formula; case; experimental value; method; calculated smallest valence-to-conduction band gap at the same k-point [eV]
cubic diamond (C); (111) face, 12.3 Å film, hydrogen-capped; bulk C (diamond, Fd-3m): smallest direct gap 7.3 eV; HSE06; 3.324